Computed values

Calculations on InGa2P3 in Cmc21 with PET-OMAD-S (machine-learned potential) yield a volume per atom of 21.8 Å³ per atom.